Computed values

| crystal | symmetry | system | functional | remark | result |
|---|---|---|---|---|---|
| gas-phase dissociative ionization e⁻ + SnMe2(SiH3) → SnMe2 + SiH3⁺ + 2 e⁻ | - | - | CCSD(T)//ωB97X-D3(BJ) | not checked against measurements | thermochemical threshold Eth(0 K) 9.70 eV |
| a-SiO2 with 4.1 OH/nm² | - | etch step (*O)2SiF2 + HF(g) + HF(g) → (*O)SiF3 + *OH + HF(g) (HF breaking the Si-O back bond, with a second HF as the proton's relay), one Si at the site coordinated before the step to F at 1.58 and 1.58 Å and O at 1.59 and 1.61 Å, 1.45 nm² simulation cell | r2SCAN+rVV10 | one patch of a glass that a learned potential made; one site of one small amorphous model; the reference surface relaxed to a lower form; the surface is metastable, as it has a lower form | length of the Si–F bond formed in the reaction, in the product geometry 1.58 Å; length of the O–H bond formed in the reaction, in the product geometry 0.96 Å |
| an extra Cu atom in hydrogenated amorphous silicon, with 10% H | - | charge 0, mean over cells | DD-PBE0 on r2SCAN geometries | not checked against measurements; a learned potential made the glass; charge or spin leaves the guest in some cells; an electronic state is unsure; a saddle is unconfirmed | ΔE‡ for 10 Å migration from the lowest-energy site 1.17 eV |
| clean tungsten (110) surface | - | reaction C6H6N* + H2O → aniline + OH* at a full inhibitor layer of aniline (bound by aniline → C6H6N* + ½ H2; 2.0 per nm²), 1.48 nm² periodic slab model | optB88-vdW//r2SCAN+rVV10 | r2SCAN+rVV10 missed its lab check on layers' densities and losses; a higher saddle may lie on the way; includes a rearrangement of the surface; the saddle covers only part of the step; the top comes before the co-reactant splits | barrier height measured from the adsorbed state 0.59 eV |
| intermediate of the gas-phase ligand exchange Ni(CH2CHCH2)Cp + AlH3 → NiHCp + AlH2(CH2CHCH2) | - | 2S+1 = 1, both reactant-side and product-side bonds present | ωB97X-D3(BJ) | - | entropy minus the summed entropies of the isolated reactants, all at 1 bar and 298 K -155.3 J/(mol K); r(Ni–Al) for the extra bond linking the two reactants 2.62 Å; Ni–Al Mayer BO (additional inter-reactant bond) 0.28; net charge of the first reactant fragment from Hirshfeld population analysis 0.13 e |
| Ca-substituted m-phase ZrO2 (P21/c) with a Ca cation fraction of 3.12% and a compensating O-vacancy fraction of 1.56% | - | in-plane lattice fixed to the polar phase's (001) plane at -1% biaxial strain, most stable orientation of this phase, one Zr31CaO63 special quasirandom structure | DFT (LDA) | not checked against measurements | energy relative to the polar orthorhombic Pca2_1 film -23.1 meV per formula unit |
| La-substituted wurtzite AlN (8.33% cation-site substitution) | - | (0001) growth plane, +1% biaxial strain, disorder represented by a single quasi-random Al44La4N48 supercell | r2SCAN+rVV10 | - | mean BEC of Al perpendicular to c 2.58 e; Z*33(Al), mean, with axis 3 along c 2.73 e; mean BEC of La perpendicular to c 3.82 e; Z*33(La), mean, with axis 3 along c 3.85 e; mean BEC of N perpendicular to c -2.68 e; Z*33(N), mean, with axis 3 along c -2.82 e |
| LaAlO3 with the perovskite structure | - | pseudomorphic (001) layer, biaxial strain ε∥ = +2%, Imma | DFT (LDA) | not checked against measurements | ΔE_strain relative to the unstrained structure 43.8 meV per formula unit; average biaxial stress (+ tensile, − compressive) 6.7 GPa |
| diamond cubic Si | Fd-3m | S substitutional neighboring a lattice vacancy, charge -1, spin 1/2, about Cs symmetry, nucleus: Si with 4 Si at 2.36 Å, 4.09 Å from the atom with the most spin, mean of 2 alike | hybrid DFT (HSE06) | sensitive to the k-mesh; the isotropic part lacks core polarization | isotropic part of the ²⁹Si hyperfine tensor -16.4 MHz; axial spin-dipolar term b of the ²⁹Si A-tensor (A∥ = a_iso + 2b) -1.94 MHz |
| alpha-Si3N4 | - | Cr-on-Si substitution, Wyckoff position 6c, coordinated by 4 N at an average distance of 1.74 Å, most favourable growth conditions, Δμ_Cr = -0.72 eV and Δμ_Si = -1.6 eV relative to the elemental phases | r2SCAN with HSE06 band edges | a lower state may be missing; not checked against measurements | E_form at the VBM (q = -2) 9.92 eV |
| vapor-phase conversion of RhCl(CO) into Rh(SiH2Cl)Cl2(CO) via SiH2Cl2 oxidative addition | - | - | transition-state theory with Eckart tunneling on ωB97M-V//ωB97X-D3(BJ) | this method missed its lab check on rates; a lower saddle may exist; needs a change of spin, so may be far slower; overstated, as the saddle lies below the reactants; may be far slower at low pressure | common logarithm of the limiting high-pressure second-order rate constant in cm³/(molecule·s) at 100 °C via the singlet pathway -11.7; common logarithm of the limiting high-pressure second-order rate constant in cm³/(molecule·s) at 200 °C via the singlet pathway -12.3; common logarithm of the limiting high-pressure second-order rate constant in cm³/(molecule·s) at 300 °C via the singlet pathway -12.7; common logarithm of the limiting high-pressure second-order rate constant in cm³/(molecule·s) at 400 °C via the singlet pathway -12.9 |
| gas-phase ion-pair formation e⁻ + 1,2,4,5-C6H2F4 → C6HF4⁺ (SMILES Fc1[c]c(F)c(F)cc1F) + H⁻ + e⁻ | - | parent molecule: 1,2,4,5-tetrafluorobenzene | B2GP-PLYP-D3(BJ)//ωB97X-D3(BJ) | not checked against measurements; a ground state's spin is unsure | thermochemical threshold Eth(0 K) 13.95 eV |
| amorphous Si2N2O surface terminated with 1.7 NH2, 3.4 OH and 3.4 NH groups per nm² | - | reaction N-H* + PCl3 → N-PCl2* + HCl, 10 Pa gas pressure, 1.18 nm² cell | transition-state theory on ωB97M-V//r2SCAN+rVV10 | r2SCAN+rVV10 missed its lab check on sticking probabilities; its edge-sharing tetrahedra may be unusually reactive; one patch of a glass that a learned potential made; the adsorbed by-product has given its proton to another atom; the saddle covers only part of the step; the slab has a lower form | log10 of the net rate per site in s⁻¹ at 150 °C, ignoring competing reactions -8.4; log10 of the net rate per site in s⁻¹ at 250 °C, ignoring competing reactions -7.0; log10 of the net rate per site in s⁻¹ at 350 °C, ignoring competing reactions -6.0; log10 of the net rate per site in s⁻¹ at 450 °C, ignoring competing reactions -5.3 |
| Y-substituted wurtzite GaN (41.7% cation-site substitution) | - | cell relaxed to zero stress, single Ga28Y20N48 SQS, lowest-energy polarization inversion path found with no imposed uniformity, 48 f.u. | HSE06 on r2SCAN+rVV10 geometries | not checked against measurements | barrier height for polarization switching 41.9 meV per formula unit |
| InGaZnO4 in the amorphous state | - | Zn atom (neighbours O at 1.92, 1.94 and 1.99 Å; nearest metal Ga at 2.90 Å; 4.47 Å from the defect) with the most spin in its sphere at an O vacancy holding one H (charge 0; as H on metal; the missing O was bonded to 3 In and 1 Ga; nearest metals Ga at 1.7 Å, In at 2.0 Å, In at 2.3 Å, In at 2.5 Å and Ga at 3.4 Å) | LAK on r2SCAN geometries | not checked against measurements; a learned potential made the glass; the isotropic part lacks core polarization; this form is never the stable one in HSE06 | contact hyperfine coupling to the Zn-67 nucleus 350 MHz; principal ⁶⁷Zn hyperfine coupling constant of smallest magnitude 339 MHz; intermediate-magnitude ⁶⁷Zn A-tensor principal component 340 MHz; largest-magnitude ⁶⁷Zn A-tensor principal component 372 MHz |
| an isolated pair of neutral Ar and Cd atoms | - | lowest electronic state found, relative to the separate atoms | scalar-relativistic LDA | not checked against measurements | interatomic potential at 0.25 Å 9051.7 eV; interatomic potential at 0.3 Å 6042.2 eV; interatomic potential at 0.35 Å 4124.5 eV; interatomic potential at 0.4 Å 2883.5 eV; interatomic potential at 0.5 Å 1547.7 eV; interatomic potential at 0.6 Å 908.7 eV |